Simulation summary

Compound	Space group	Case	experimental value	Functional	Result
triclinic Ag4TeSe3S4	P1, #1	-	-	r2SCAN	cohesive energy (E_coh) 2.80 eV/atom
rhombohedral CuCoSi4	R-3m, #166	-	-	linear response in PBEsol	electron-phonon mass enhancement parameter λ 0.42
BaOs2P2	I4/mmm	-	-	r2SCAN	theoretical density 9.55 g cm⁻³; energy relative to competing phases -131 meV/atom; cohesive energy (E_coh) 5.79 eV/atom; DOS(E_F) 0.34 per eV per atom
tetragonal AgBTe2	I-42d, #122	-	-	HSE06	theoretical minimum vertical gap between the valence and conduction bands 1.82 eV
orthorhombic bismuth tungstate	Fmm2, #42	-	-	the Bethe-Salpeter equation (on r2SCAN's bands)	Bethe-Salpeter binding energy E_b of the first singlet exciton 0.362 eV; exciton singlet–triplet splitting 7.8 meV
hexagonal Pb2InNi3	P6/mmm, #191	-	-	r2SCAN	theoretical density 10.70 g cm⁻³; energy relative to competing phases 89 meV/atom; cohesive energy (E_coh) 3.65 eV/atom; DOS(E_F) 0.42 per eV per atom
rhombohedral SbAsO3	R3m, #160	-	-	a calculation of effective masses (r2SCAN on HSE06's structure, without spin-orbit coupling)	minimum eigenvalue of the hole effective-mass tensor 0.43 mₑ; largest principal effective mass of holes 3.44 mₑ; vertical energy spacing from the valence band edge to the next band below 1.64 eV; minimum energy separation to the next conduction band for states near the CBM 0.57 eV; minimum splitting between the top two valence bands near the VBM 1.55 eV
tetragonal BeLiAs	P4/nmm, #129	-	-	DD-RSH-CAM with spin-orbit coupling	theoretical energy band gap 1.61 eV
monoclinic GaNH2F2	C2/m, #12	-	-	HSE06+D3	net magnetic moment μ 0.00 Bohr magnetons per atom
monoclinic KSbO2	C2/c, #15	-	-	r2SCAN, of the electrons alone, at long wavelengths	refractive index (RI) 1.882; birefringence 0.257
orthorhombic HfBa2Te2Se2	Pnma, #62	-	-	r2SCAN+rVV10	volume per atom 35.7 Å^3/atom
BaSiN2	Cmce	-	-	LDA	E_form -1.49 eV/atom
trigonal Zr2PCl2	P-3m1, #164	-	-	optB86b-vdW	net magnetic moment μ 0.00 Bohr magnetons per atom
tetragonal Pb3Cs2Te3Cl2	I4/mmm, #139	-	-	HSE06	theoretical energy band gap 1.58 eV
RbInSe2	I4/mcm	carriers: electrons	-	a thermal average over PBEsol's bands (fitted to HSE06's)	HSE06 conductivity effective mass of electrons 0.254 mₑ
cubic CrBaH3	Pm-3m, #221	-	-	r2SCAN	theoretical density 4.68 g cm⁻³; energy relative to competing phases 149 meV/atom; cohesive energy (E_coh) 2.81 eV/atom; DOS(E_F) 0.19 per eV per atom
HgZnTe2	P-4m2	-	-	r2SCAN+rVV10	theoretical density 6.92 g cm⁻³; energy relative to competing phases 11 meV/atom; cohesive energy (E_coh) 2.19 eV/atom
orthorhombic ThZnN2	Cmc21, #36	-	-	r2SCAN+rVV10	net magnetic moment μ 0.00 Bohr magnetons per atom
monoclinic SnBa2Cs2Te	P21/m, #11	-	-	HSE06	theoretical minimum vertical gap between the valence and conduction bands 0.72 eV
double perovskite CuCs2SbCl6	-	-	-	r2SCAN	average electron effective mass 0.36 mₑ
rhombohedral NbTi3CN3	R3m, #160	-	-	linear response in PBEsol	electron-phonon mass enhancement parameter λ 0.66
AlB2-type yttrium diboride	-	-	-	r2SCAN+rVV10	smallest principal plasma frequency ħω_p 4.81 eV; planar-surface α_s 54 %; quasi-static Q_LSPR (−ε_1/ε_2) at 633 nm 0.00; optical reflectivity at a wavelength of 633 nm 36 %; visible light transmittance of a film 10 nm thick 48 %; reflectance difference between polarizations at 633 nm 9 points
monoclinic Zr2COI2	P2/c, #13	-	-	r2SCAN+D4	theoretical density 5.11 g cm⁻³; energy relative to competing phases 93 meV/atom
monoclinic zinc ultraphosphate	P21/c, #14	-	-	r2SCAN	E_form -2.18 eV/atom
ScNbB4	P6/mmm	-	-	phonons alone in r2SCAN, at 300 K	electron λ_mfp (300 K, r2SCAN) 27.7 nm
rhombohedral TiPbS2	R-3m, #166	double counting: fixed, kelvin: 600	-	PBEsol+DMFT at 600 K with a fixed double counting, paramagnetic	gap in the paramagnetic DMFT spectral function 0.0 eV; m*/m_band (DMFT) 1.3; DMFT-calculated electronic heat capacity coefficient per f.u. 7.3 mJ/(mol K²); largest dynamically screened local magnetic moment along a single axis in the paramagnetic phase (DMFT) 0.3 μB; largest instantaneous local magnetic moment along one axis from DMFT 1.51 μB
rhombohedral LuNaO2	R-3m, #166	-	-	r2SCAN	volume per atom 13.1 Å^3/atom
rhombohedral ZnBe3CuNi	R3m, #160	-	-	r2SCAN	theoretical density 6.14 g cm⁻³; energy relative to competing phases 93 meV/atom; cohesive energy (E_coh) 3.72 eV/atom; DOS(E_F) 0.32 per eV per atom
trigonal Ag2BaS2	P-3m1, #164	-	-	r2SCAN	clamped-ion dielectric permittivity ε(∞) 6.42; minimum optical vibrational frequency 52 cm^-1; ω_max(Γ) with LO–TO splitting 255 cm^-1; frequency of Ag vibrating in phase with its periodic images 67 cm^-1
NaAuTe	Pnma	-	-	r2SCAN	E_form -0.61 eV/atom
cubic InHgNi2	Fm-3m, #225	-	-	a learned potential, quasi-harmonic to first order, on a structure that the potential relaxed and DFT didn't	MLIP-predicted CLTE at room temperature, averaged over the three axes 16.6 ppm/°C; mean α_L (ML potential, 300–1000 K) 17.0 ppm/°C; mean Grüneisen constant at room temperature using a machine-learned force field 2.53; thermal pressure coefficient at room temperature from a machine-learning potential 6.79 MPa/K; lattice thermal expansion coefficient (1/a)(da/dT) at room temperature with an ML potential 16.6 ppm/°C; coefficient of thermal expansion in the b direction at room temperature calculated with a machine learning interatomic potential 16.6 ppm/°C
Li3AlAs2	Ibam	-	Li3AlAs2 (orthorhombic, Ibca): density = 3.048 g/cm³ (calculated from lattice parameters, X-ray)	r2SCAN+rVV10	theoretical density 3.11 g cm⁻³; energy relative to competing phases -7 meV/atom; cohesive energy (E_coh) 3.21 eV/atom